r2SCAN+D3(BJ) predicts that Ba2Al2O5 (space group I-42m) has a directionally averaged hole effective mass (harmonic mean) of 2.638 m_e and an ω_max(Γ) of the simulation cell of 859.3 1/cm.
PBEsol gives ScAuO2 (space group P6_3/mmc) (under biaxial strain of +1% in the (0001) plane, other dimensions fixed) a directionally averaged hole effective mass (harmonic mean) of 0.647 m_e, a strain energy per atom of 2.175 meV atom⁻¹ and a mean in-plane stress σ∥ (positive = tensile) of 2.746 GPa.
BLYP+D3(BJ) gives Al2SeS (space group P2/m) a directionally averaged hole effective mass (harmonic mean) of 0.439 m_e, an arithmetic mean of the Voigt and Reuss shear moduli of 23.18 GPa, an aggregate Young's modulus Y (VRH) of 58.62 GPa, an ω_max(Γ) of the simulation cell of 484.9 1/cm and a polycrystalline Poisson's ratio ν (Hill average) of 0.265.
PBEsol+U predicts that Au2SiS3 (space group Cmc2_1) has a directionally averaged hole effective mass (harmonic mean) of 0.684 m_e.
r2SCAN gives AgBa2TlI6 (space group R3) a directionally averaged hole effective mass (harmonic mean) of 0.959 m_e.
rVV10 gives HfZr3Br8 (space group R3m) a directionally averaged hole effective mass (harmonic mean) of 0.634 m_e, an arithmetic mean of the Voigt and Reuss shear moduli of 20.99 GPa, an aggregate Young's modulus Y (VRH) of 52.91 GPa, a C11 of 111.0 GPa and a C12 of 21.59 GPa.
HLE16 predicts that Al3AsSb2 (space group I-4m2) has a directionally averaged hole effective mass (harmonic mean) of 0.221 m_e.
PBEsol gives Mg4SiGeO8 (space group P3m1) a directionally averaged hole effective mass (harmonic mean) of 3.539 m_e, an arithmetic mean of the Voigt and Reuss shear moduli of 64.46 GPa, an aggregate Young's modulus Y (VRH) of 163.0 GPa, an ω_max(Γ) of the simulation cell of 927.1 1/cm, an energy relative to the composition-weighted average of Mg2SiO4 and Mg2GeO4 in their P-3m1 forms of 1.180 meV atom⁻¹ and a polycrystalline Poisson's ratio ν (Hill average) of 0.265.
AM05 gives Pb3S2Br2 (space group C2/m) a directionally averaged hole effective mass (harmonic mean) of 0.380 m_e.
vdW-DF-cx gives CsLiMgO2 (space group C2/m) (remark: doubtful) a directionally averaged hole effective mass (harmonic mean) of 3.443 m_e.
mTASK predicts that KAuCl2 (space group R-3m) (remark: doubtful) has a directionally averaged hole effective mass (harmonic mean) of 3.562 m_e.
PBEsol predicts that AgPS3 (space group Immm) (remark: doubtful) has a directionally averaged hole effective mass (harmonic mean) of 1.057 m_e.